DFT (PBEsol) predicts that W3NbTa2C4 [Pm] has a mean distance from Nb to its 3 nearest neighbours of 2.163 Å and a mean distance from W to its 3 nearest neighbours of 2.117 Å. r2SCAN meta-GGA gives NbTa5C3 [Cm] a mean distance from Nb to its 3 nearest neighbours of 2.195 Å and a mean distance from Ta to its 3 nearest neighbours of 2.182 Å.